First-principles data

amorphous multicomponent oxide with In, Ga and Zn cations in a mole ratio of 2:1:2, In atom (neighbours O at 2.03, 2.06, 2.18, 2.19 and 2.58 Å; nearest metal In at 3.18 Å; 2.13 Å from the defect) at an O vacancy with one H 3.6 Å away (charge 0; as H on metal; the missing O was bonded to 1 In, 1 Ga and 1 Zn; the metals nearest to the vacant site are In at 1.9 Å, In at 2.0 Å, In at 2.1 Å, In at 3.3 Å and In at 3.8 Å) by LAK on r2SCAN geometries (remark: not checked against measurements; a learned potential made the glass; the isotropic part lacks core polarization; this form is never the stable one in HSE06) → isotropic ¹¹⁵In hyperfine coupling 141 MHz, principal ¹¹⁵In hyperfine value (smallest in size) 130 MHz, principal ¹¹⁵In hyperfine value (middle in size) 133 MHz, principal ¹¹⁵In hyperfine value (largest in size) 162 MHz
amorphous InGaZnO4 (cooled at 270 K/ps), In atom (neighbours O at 2.07, 2.10, 2.13, 2.13 and 2.17 Å; nearest metal Ga at 3.10 Å; 5.12 Å from the defect) at an O vacancy holding one H (charge 0; as H on metal; the missing O was bonded to 1 In, 1 Ga and 2 Zn; nearest metals Ga at 1.8 Å, Zn at 1.9 Å, Zn at 2.2 Å, In at 2.4 Å and Zn at 3.4 Å) by LAK on r2SCAN geometries (remark: not checked against measurements; a learned potential made the glass; it may ionize in a larger cell; the isotropic part lacks core polarization; this form is never the stable one in HSE06) → isotropic ¹¹⁵In hyperfine coupling 115 MHz, principal ¹¹⁵In hyperfine value (smallest in size) 113 MHz, principal ¹¹⁵In hyperfine value (middle in size) 113 MHz, principal ¹¹⁵In hyperfine value (largest in size) 118 MHz
amorphous multicomponent oxide with In, Ga and Zn cations in a mole ratio of 1:1:2, In atom (neighbours O at 2.04, 2.09, 2.12, 2.16 and 2.17 Å; nearest metal Zn at 3.00 Å; 3.94 Å from the defect) at an O vacancy holding one H (charge 0; as H on metal; the missing O was bonded to 3 In and 1 Zn; nearest metals Zn at 1.9 Å, In at 2.0 Å, In at 2.3 Å, In at 2.6 Å and Zn at 3.7 Å) by r²SCAN (remark: not checked against measurements; a learned potential made the glass; it may ionize in a larger cell; this method's Ga and In couplings were 30 to 70% too small in two measured radicals; the isotropic part lacks core polarization; this form is never the stable one in HSE06) → isotropic ¹¹⁵In hyperfine coupling 198 MHz, principal ¹¹⁵In hyperfine value (smallest in size) 193 MHz, principal ¹¹⁵In hyperfine value (middle in size) 193 MHz, principal ¹¹⁵In hyperfine value (largest in size) 207 MHz
amorphous InZnO_x (In/Zn = 1/1), In atom (neighbours O at 2.06, 2.14, 2.21, 2.25 and 2.26 Å; nearest metal Zn at 3.01 Å; 3.97 Å from the defect) at an O vacancy with one H 2.7 Å away (charge 0; as H on metal; the missing O was bonded to 2 In and 1 Zn; the metals nearest to the vacant site are In at 1.7 Å, Zn at 2.1 Å, In at 2.2 Å, In at 3.1 Å and Zn at 3.7 Å) by HSE06 on r2SCAN geometries (remark: not checked against measurements; a learned potential made the glass; this method's Ga and In couplings were 30 to 70% too small in two measured radicals; the isotropic part lacks core polarization; this form is never the stable one in HSE06) → isotropic ¹¹⁵In hyperfine coupling 42.0 MHz, principal ¹¹⁵In hyperfine value (smallest in size) 39.8 MHz, principal ¹¹⁵In hyperfine value (middle in size) 40.2 MHz, principal ¹¹⁵In hyperfine value (largest in size) 46.0 MHz
amorphous multicomponent oxide with In, Ga and Zn cations in a mole ratio of 2:1:1, In atom (neighbours O at 2.03, 2.13, 2.14, 2.17 and 2.23 Å; nearest metal Ga at 3.10 Å; 4.31 Å from the defect) at an O vacancy with one H 3.2 Å away (charge 0; as H on metal; the missing O was bonded to 2 Ga and 1 Zn; the metals nearest to the vacant site are Ga at 1.8 Å, In at 1.9 Å, Zn at 1.9 Å, Ga at 3.2 Å and Ga at 3.3 Å) by r²SCAN (remark: not checked against measurements; a learned potential made the glass; this method's Ga and In couplings were 30 to 70% too small in two measured radicals; the isotropic part lacks core polarization; this form is never the stable one in HSE06) → isotropic ¹¹⁵In hyperfine coupling 68.9 MHz, principal ¹¹⁵In hyperfine value (smallest in size) 67.5 MHz, principal ¹¹⁵In hyperfine value (middle in size) 67.8 MHz, principal ¹¹⁵In hyperfine value (largest in size) 71.4 MHz
amorphous multicomponent oxide with In, Ga and Zn cations in a mole ratio of 4:1:1, In atom (neighbours O at 2.07, 2.11, 2.13, 2.17, 2.19 and 2.47 Å; nearest metal In at 3.23 Å; 5.08 Å from the defect) at an O vacancy with one H 2.0 Å away (charge 0; as H on metal; the missing O was bonded to 3 In and 1 Zn; the metals nearest to the vacant site are In at 1.9 Å, Ga at 1.9 Å, In at 2.5 Å, In at 3.0 Å and Zn at 3.0 Å) by LAK on r2SCAN geometries (remark: not checked against measurements; a learned potential made the glass; the structure isn't a minimum in HSE06; it may ionize in a larger cell; the isotropic part lacks core polarization; this form is never the stable one in HSE06) → isotropic ¹¹⁵In hyperfine coupling 27.6 MHz, principal ¹¹⁵In hyperfine value (smallest in size) 26.8 MHz, principal ¹¹⁵In hyperfine value (middle in size) 27.1 MHz, principal ¹¹⁵In hyperfine value (largest in size) 28.7 MHz
amorphous multicomponent oxide with In, Ga and Zn cations in a mole ratio of 1:2:1, In atom (neighbours O at 2.04, 2.12, 2.15, 2.16, 2.21 and 2.61 Å; nearest metal Ga at 3.03 Å; 4.93 Å from the defect) at an O vacancy holding one H (charge 0; as H on metal; the missing O was bonded to 2 Ga and 1 Zn; nearest metals Zn at 1.7 Å, Ga at 1.9 Å, Ga at 1.9 Å, Ga at 3.1 Å and Zn at 3.3 Å) by r²SCAN (remark: not checked against measurements; a learned potential made the glass; it may ionize in a larger cell; this method's Ga and In couplings were 30 to 70% too small in two measured radicals; the isotropic part lacks core polarization; this form is never the stable one in HSE06) → isotropic ¹¹⁵In hyperfine coupling 251 MHz, principal ¹¹⁵In hyperfine value (smallest in size) 247 MHz, principal ¹¹⁵In hyperfine value (middle in size) 247 MHz, principal ¹¹⁵In hyperfine value (largest in size) 259 MHz
amorphous In-Ga-Zn oxide (In:Ga:Zn = 5:1:6), In atom (neighbours O at 2.09, 2.15, 2.21, 2.22, 2.24 and 2.63 Å; nearest metal Zn at 3.13 Å; 5.18 Å from the defect) at an O vacancy holding one H (charge 0; as H on metal; the missing O was bonded to 1 In, 1 Ga and 2 Zn; nearest metals Ga at 1.6 Å, In at 2.0 Å, Zn at 2.6 Å, Zn at 2.7 Å and Zn at 2.7 Å) by r²SCAN (remark: not checked against measurements; a learned potential made the glass; it may ionize in a larger cell; this method's Ga and In couplings were 30 to 70% too small in two measured radicals; the isotropic part lacks core polarization; this form is never the stable one in HSE06) → isotropic ¹¹⁵In hyperfine coupling 153 MHz, principal ¹¹⁵In hyperfine value (smallest in size) 150 MHz, principal ¹¹⁵In hyperfine value (middle in size) 151 MHz, principal ¹¹⁵In hyperfine value (largest in size) 159 MHz